Calculated properties

RbAsCl₃F (P1, no. 1) was studied in PBEsol (remark: doubtful), where its a-axis length equals 5.114 angstrom, its unit-cell edge length b equals 5.241 angstrom, its c equals 7.891 angstrom, its shortest F–neighbor distance in the first coordination shell equals 1.763 angstrom and its distance from fluorine to the furthest atom in its first coordination sphere equals 1.763 angstrom.